Task: estimate the HSE06 result for neutral O_i in triclinic titanium silver fluoride (TiAgF6) (P-1, No. 2) (32-atom cell).
Answer: calculated highest occupied to lowest unoccupied eigenvalue gap 2.286 eV, total spin magnetic moment of the cell 4 Bohr magnetons and largest on-site spin moment 0.701 Bohr magnetons

Task: estimate the PBEsol result for Ga substituting for Si in CaMnRuSi2 (I-4m2) (1 in 10).
Answer: substitutional energy 1.03 eV

Q: What does HSE06 give for tetragonal yttrium zirconium antimonide (Y2ZrSb3) (I4/mmm, No. 139)?
A: The average DOS within approximately ±0.4 eV of the Fermi level is 0.320 states/eV per atom.

Q: What does HSE06 give for Y_Pt in L10 CoPt (1 in 16)?
A: The average DOS within approximately ±0.4 eV of the Fermi level is 0.322 states/eV per atom, the near-E_F spin polarization is -38.01 %, the total spin magnetic moment of the cell is 41.09 Bohr magnetons and the largest on-site spin moment is 2.454 Bohr magnetons.

Q: What does PET-OMat-S (machine-learned potential) give for tetragonal Mo-Fe-Pt compound MoFe2Pt3 (P4/mmm, No. 123)?
A: The second-order elastic constant C44 is 118.4 GPa, the ν (Hill average) is 0.291, the polycrystalline longitudinal elastic wave velocity v_l is 4.751 km s⁻¹, the aggregate shear-wave velocity V_S is 2.580 km s⁻¹ and the θ_D^el is 351.7 K.

Q: What does r²SCAN+SOC give for the (100) facet of monoclinic calcium thallium bromide (CaTl2Br4) (C2/m, No. 12) (18.3 Å film)?
A: The electron affinity is 2.85 eV.

Task: estimate the r²SCAN+SOC result for a 2D form of In2Sb4Se4Te5 (remark: doubtful).
Answer: VBM depth below vacuum 5.24 eV

Q: What does r²SCAN give for the (001) facet of orthorhombic Nb-Pd compound Nb8Pd (Fmmm, No. 69) (6.9 Å film)?
A: The average DOS within approximately ±0.2 eV of the Fermi level is 1.255 states/eV per atom.